At the r²SCAN level, Ga2Cu2Ni3 (C2/m) (remark: metallic, and in good metals electrons carry most of the heat) shows a ratio of bulk modulus to shear modulus of 3.27, a P-wave velocity VP of 5.12 km s⁻¹, a transverse elastic wave velocity vt of 2.38 km s⁻¹, a Debye velocity of 2.69 km s⁻¹, a Debye temperature θD of 352 K and a minimum lattice contribution to the thermal conductivity of 1.1 W/m-K.
At the r2SCAN+U level, ScCrB2O6 (R-3) shows a ratio of bulk modulus to shear modulus of 1.93, a P-wave velocity VP of 9.27 km s⁻¹, a transverse elastic wave velocity vt of 5.14 km s⁻¹, a Debye velocity of 5.72 km s⁻¹, a Debye temperature θD of 809 K and a minimum lattice contribution to the thermal conductivity of 2.5 W/m-K.
According to r2SCAN+rVV10, ordered BaAuSb0.5As0.5 (P-6m2) (remark: metallic, and in good metals electrons carry most of the heat) has a ratio of bulk modulus to shear modulus of 1.76, a P-wave velocity VP of 3.47 km s⁻¹, a transverse elastic wave velocity vt of 1.97 km s⁻¹, a Debye velocity of 2.19 km s⁻¹, a Debye temperature θD of 213 K and a minimum lattice contribution to the thermal conductivity of 0.44 W/m-K.
According to r2SCAN+U, Sr5FeMo4O15 (P1) has a ratio of bulk modulus to shear modulus of 1.95, a P-wave velocity VP of 6.97 km s⁻¹, a transverse elastic wave velocity vt of 3.84 km s⁻¹, a Debye velocity of 4.28 km s⁻¹, a Debye temperature θD of 547 K and a minimum lattice contribution to the thermal conductivity of 1.5 W/m-K.
At the r2SCAN+rVV10 level, Ba7Bi4O (C2/m) shows a ratio of bulk modulus to shear modulus of 2.10, a P-wave velocity VP of 2.58 km s⁻¹, a transverse elastic wave velocity vt of 1.39 km s⁻¹, a Debye velocity of 1.55 km s⁻¹, a Debye temperature θD of 131 K and a minimum lattice contribution to the thermal conductivity of 0.24 W/m-K.
At the r²SCAN level, ZnCuZrSc (F-43m) (remark: metallic, and in good metals electrons carry most of the heat) shows a ratio of bulk modulus to shear modulus of 2.48, a P-wave velocity VP of 5.05 km s⁻¹, a transverse elastic wave velocity vt of 2.58 km s⁻¹, a Debye velocity of 2.89 km s⁻¹, a Debye temperature θD of 330 K and a minimum lattice contribution to the thermal conductivity of 0.83 W/m-K.
According to r²SCAN, tetragonal dibarium magnesium disilicate has a ratio of bulk modulus to shear modulus of 2.07, a P-wave velocity VP of 5.92 km s⁻¹, a transverse elastic wave velocity vt of 3.21 km s⁻¹, a Debye velocity of 3.58 km s⁻¹, a Debye temperature θD of 430 K and a minimum lattice contribution to the thermal conductivity of 1.1 W/m-K.
According to r²SCAN, Sr6CdSnB6O18 (R-3) has a ratio of bulk modulus to shear modulus of 1.97, a P-wave velocity VP of 5.56 km s⁻¹, a transverse elastic wave velocity vt of 3.06 km s⁻¹, a Debye velocity of 3.41 km s⁻¹, a Debye temperature θD of 437 K and a minimum lattice contribution to the thermal conductivity of 1.2 W/m-K.
At the r²SCAN level, Na4P2O7 (P212121) shows a ratio of bulk modulus to shear modulus of 1.88, a P-wave velocity VP of 5.70 km s⁻¹, a transverse elastic wave velocity vt of 3.18 km s⁻¹, a Debye velocity of 3.54 km s⁻¹, a Debye temperature θD of 449 K and a minimum lattice contribution to the thermal conductivity of 1.2 W/m-K.
At the r²SCAN level, Nb2Li6O7 (P-1) shows a ratio of bulk modulus to shear modulus of 1.53, a P-wave velocity VP of 7.09 km s⁻¹, a transverse elastic wave velocity vt of 4.19 km s⁻¹, a Debye velocity of 4.64 km s⁻¹, a Debye temperature θD of 645 K and a minimum lattice contribution to the thermal conductivity of 1.9 W/m-K.
According to r²SCAN, SnNiTm (Pnma) (remark: metallic, and in good metals electrons carry most of the heat) has a ratio of bulk modulus to shear modulus of 2.18, a P-wave velocity VP of 4.11 km s⁻¹, a transverse elastic wave velocity vt of 2.19 km s⁻¹, a Debye velocity of 2.45 km s⁻¹, a Debye temperature θD of 271 K and a minimum lattice contribution to the thermal conductivity of 0.65 W/m-K.
At the r²SCAN level, AlFeZr4 (P4/mcc) (remark: metallic, and in good metals electrons carry most of the heat) shows a ratio of bulk modulus to shear modulus of 2.64, a P-wave velocity VP of 5.08 km s⁻¹, a transverse elastic wave velocity vt of 2.55 km s⁻¹, a Debye velocity of 2.86 km s⁻¹, a Debye temperature θD of 313 K and a minimum lattice contribution to the thermal conductivity of 0.76 W/m-K.
According to r²SCAN, PdRhP (P4/nmm) (remark: metallic, and in good metals electrons carry most of the heat) has a ratio of bulk modulus to shear modulus of 3.00, a P-wave velocity VP of 5.31 km s⁻¹, a transverse elastic wave velocity vt of 2.55 km s⁻¹, a Debye velocity of 2.87 km s⁻¹, a Debye temperature θD of 351 K and a minimum lattice contribution to the thermal conductivity of 0.98 W/m-K.
At the r²SCAN level, RuTiZr (Imma) (remark: metallic, and in good metals electrons carry most of the heat) shows a ratio of bulk modulus to shear modulus of 3.49, a P-wave velocity VP of 5.46 km s⁻¹, a transverse elastic wave velocity vt of 2.48 km s⁻¹, a Debye velocity of 2.80 km s⁻¹, a Debye temperature θD of 321 K and a minimum lattice contribution to the thermal conductivity of 0.86 W/m-K.
According to r²SCAN, C40 vanadium digermanide (remark: metallic, and in good metals electrons carry most of the heat) has a ratio of bulk modulus to shear modulus of 1.27, a P-wave velocity VP of 6.28 km s⁻¹, a transverse elastic wave velocity vt of 3.90 km s⁻¹, a Debye velocity of 4.30 km s⁻¹, a Debye temperature θD of 525 K and a minimum lattice contribution to the thermal conductivity of 1.3 W/m-K.
At the r²SCAN level, Ba5Ga5Ge (P-6m2) (remark: metallic, and in good metals electrons carry most of the heat) shows a ratio of bulk modulus to shear modulus of 1.62, a P-wave velocity VP of 3.28 km s⁻¹, a transverse elastic wave velocity vt of 1.90 km s⁻¹, a Debye velocity of 2.11 km s⁻¹, a Debye temperature θD of 202 K and a minimum lattice contribution to the thermal conductivity of 0.41 W/m-K.